First-principles data

* OH-terminated amorphous SiO2 (4.1 OH nm⁻²), reaction O-Si(NCO)3* + H2O → O-Si(NCO)2(OH)* + HNCO (co-reactant's ligand exchange; following O-H* + Si(NCO)4 → O-Si(NCO)3* + HNCO; the grafted Si is bonded to one O of the surface), simulation cell of area 1.45 nm²: r²SCAN+rVV10 (remark: one patch of a glass that a learned potential made) lower bound on the imaginary barrier frequency ω‡ 985 1/cm
* otherwise H-covered Si(110), reaction GeCl3* + H* → GeCl2* + HCl(g) (elimination from an adsorbed fragment; the group's Cl leaves with the other site's H) at two bonded surface atoms (Si-GeCl3 and Si-H), 1.25 nm² cell: r²SCAN+rVV10 (remark: the saddle may be that of another motion; so low a frequency is only rough) lower bound on the imaginary barrier frequency ω‡ 25 1/cm
* monoclinic HfO2(-111) with hydroxyl coverages of 2.3 OH/nm² (terminal) and 2.3 OH/nm² (bridging), reaction O-GaEt2* + H2O → O-GaEt(OH)* + C2H6 (co-reactant's ligand exchange; following O-H* + GaEt3 → O-GaEt2* + C2H6; the grafted Ga is bonded to one O and one OH of the surface), surface supercell of 1.31 nm²: r²SCAN+rVV10 (remark: the saddle covers only a later part of the step) lower-bound estimate of the transition structure's imaginary frequency 992 1/cm
* clean GaAs(110) surface, etch step (*As)2(*AsF)GaF → the surface without it + GaF(g) (GaF leaving; once the site has reacted with 1 F2), in-plane cell area of 1.35 nm²: r²SCAN+rVV10 (remark: a structure isn't fully relaxed; it's only for a move to another site; the saddle may be that of another motion; so low a frequency is only rough) TS imag. freq. (lower limit) 154 1/cm